DFT results

r2SCAN+rVV10 run on ZnVP2S6 (C2) finished: G-modulus = 22 GPa, Young's modulus E = 56 GPa
r2SCAN run on rhombohedral Sr7HfB6O18 (#148) finished: G-modulus = 39 GPa, Young's modulus E = 90 GPa
r2SCAN run on tetragonal BeFe2 (#140) finished: G-modulus = 115 GPa, Young's modulus E = 277 GPa
r2SCAN run on Nb3Zn3N (Fd-3m) finished: E_form = -0.61 eV atom⁻¹